Simulation summary

Y2TaPt3Si4 [P-4m2] | r2SCAN | 4d-projected electron count per Y site in the occupied bands 2.1 | Y 4d-band center vs. E_F (occupied states) -3.02 eV | 5d-projected electron count per Ta site in the occupied bands 4.1 | Ta 5d-band center vs. E_F (occupied states) -2.58 eV | 5d-projected electron count per Pt site in the occupied bands 8.9 | Pt 5d-band center vs. E_F (occupied states) -4.74 eV
Ag1 B1 O4 Si1 [I-4] | r2SCAN | 4d-projected electron count per Ag site in the occupied bands 9.9 | Ag 4d-band center vs. VBM (occupied states) -1.22 eV | 3p-projected electron count per Si site in the occupied bands 1.0 | Si 3p-band center vs. VBM (occupied states) -6.13 eV | 2p-projected electron count per B site in the occupied bands 1.1 | B 2p-band center vs. VBM (occupied states) -7.22 eV